Within HSE, ZnLu2Si2 (#71) is found to have an E_form of -0.6 eV atom⁻¹.